Simulation summary

Q: What does r2SCAN+D3(BJ) give for Ga5AlP3Sb3 (P3m1)?
A: The formation energy is -0.32 eV per atom.

Task: estimate the rev-vdW-DF2 result for La₃Zn₂ (Immm, no. 71) (remark: doubtful: it includes the strain energy of another functional's geometry).
Answer: formation energy -0.20 eV per atom

Q: What does r2SCAN+rVV10+SOC give for MgBePb₂As₄ (I-4, no. 82)?
A: The formation energy is -0.14 eV per atom.

Q: What does r2SCAN+SOC give for K₂Tl₃InCl₆ (C2, no. 5)?
A: The formation energy is -1.44 eV per atom.